DFT results

Formula  Symmetry  Theory  Rms displacement along one axis at 0 K (Lu) [Å]  Rms displacement along one axis at 0 K (Bi) [Å]  Rms displacement along one axis at 0 K (O) [Å]
Lu3BiO3  C2/m  r2SCAN  0.032  0.033  0.058